Simulation summary

HSE06 with spin-orbit coupling gives CaGeO3 [Pbca] a ΔEg (smallest vertical gap minus band gap, HSE06 with SOC) of 0.00 eV and a decrease in the HSE06 bandgap on including SOC of 0.00 eV.